LDA run on hexagonal diamond tin (0001), 11.3 Å film, hydrogen-capped (remark: doubtful) finished: work function = 4.44 eV
r2SCAN run on orthorhombic platinum monogermanide (100), 5.7 Å film finished: work function = 5.08 eV